Simulation summary

1. gas-phase ion-pair formation e⁻ + MoCp(allyl) → MoCp⁺ + allyl⁻ + e⁻: ωB97M-V//ωB97X-D3(BJ) (remark: not checked against measurements; a ground state's spin is unsure) thermochemical threshold energy at 0 K 9.02 eV
2. dissociative electron attachment to gas-phase MoOClI yielding MoClI⁻ + O: B2GP-PLYP-D3(BJ)//ωB97X-D3(BJ) (remark: not checked against measurements) thermochemical threshold energy at 0 K 4.29 eV